Simulation summary

According to HSE, a (001) surface slab of ZnSr₂Ba₂ (about 13 Å thick (on the ordered crystal's own axes), with Ca for the outermost Sr) has a calculated bandgap of 0.00 eV.

At the r²SCAN level, a (110) slab of Ga₃NiCo₂ [P4/mmm] (7.9 Å film) shows a work function Φ of 4.73 eV.

According to GGA-PBEsol, Pb₂GeSe₃ [C2/m] has an atomic volume of 26.0 Å^3/atom.

According to SevenNet-0 (machine-learned potential), V₃TaTi₄N₄ [I4mm] has a bulk modulus B of 189 GPa.